compound; symmetry; theory; calculated E_g (direct) [eV]; density ρ [g/cc]
Ti2CaO5; Pnma; hybrid DFT (HSE06); 5.43; 3.25